First-principles data

Task: estimate the transition-state theory on r²SCAN+rVV10 result for the reaction O-H* + Mo(NtBu)2(NMe2)2 → O-Mo(NtBu)2(NMe2)* + HNMe2 (Mo(NtBu)2(NMe2)2 = bis(tert-butylimido)bis(dimethylamido)molybdenum) on methylated a-SiO₂ (SiOCH model) with 2.8 Si-CH₃ and 1.4 OH per nm² (1.45 nm² cell, gas at 10 Pa) (remark: this method missed its lab check on sticking probabilities; one patch of a glass that a learned potential made; the slab may have a lower form).
Answer: Arrhenius Ea of the reaction from the adsorbed state at 250 °C 0.14 eV, log10(ν / s⁻¹) of the reaction out of the adsorbed state at 250 °C 12.4, log10 of the surface reaction rate constant relative to the adsorbed state, k in s⁻¹, T = 250 °C 11.1, log10(k_−1/s⁻¹) for the reverse step at 250 °C 6.1 and log10 of the reaction probability at 250 °C -0.2